Au₂Co₇ (P3̄1m, trigonal) by PBEsol → enthalpy of formation 0.18 eV atom⁻¹
Al₆PtRh₅ (Cmmm, orthorhombic) by PBEsol → enthalpy of formation -1.06 eV atom⁻¹
SrEu3Mg4 (P4/mmm) by PBEsol → enthalpy of formation -0.09 eV atom⁻¹
HgPb₃Se₆Sn₂ (C2/m, monoclinic) by vdW-DF2 → enthalpy of formation -0.45 eV atom⁻¹